DFT results

formula; space group; theory; remark; formation energy [eV per atom]
Sb2BiPTe2Se4; Cm; PET-MAD-S 1.6+D3(BJ) (machine-learned potential); -; -0.2
RbCdIrIBr3Cl2; P1; HSE06 hybrid DFT; -; -1.1
CdPbP2; I-42d; DFT-LDA; -; 0.1
In3Ga4P4As3; R3m; GGA-PBEsol; -; -0.2
Ga2Al2AsSb3; P3m1; optPBE-vdW; -; -0.2
CsRb5C2O6F2; Pm; DFT-LDA; doubtful: it includes the strain energy of another functional's geometry; -2.2
Cu3V2O8; P-1; HSE06 hybrid DFT; -; -1.7
Hf2RuCu; P4/mmm; PET-OMat-S (machine-learned potential); -; -0.4